Calculated properties

Formula	Space group	Case	Theory	Result
trigonal Zr2SnS6	P-3m1	-	r²SCAN+D3(BJ)	calculated width of the largest electronic gap close to EF 1.220 eV; calculated electronic gap between occupied and empty levels 1.220 eV
(010)-oriented orthorhombic Fe5Ni6Cu surface	Cmmm	10.5 Å thick	GGA-PBEsol	WF 4.8 eV